Simulation summary

MoH(CO) adsorbed on Mo(110)
functional: rev-vdW-DF2
shortest bond from adsorbate Mo to surface Mo: 2.38 Å
shortest bond from adsorbate C to surface Mo: 2.06 Å
shortest bond from adsorbate H to surface Mo: 1.97 Å
Mo-C bond length within the adsorbate: 2.31 Å
Mo-O bond length within the adsorbate: 2.10 Å
C-O bond length within the adsorbate: 1.28 Å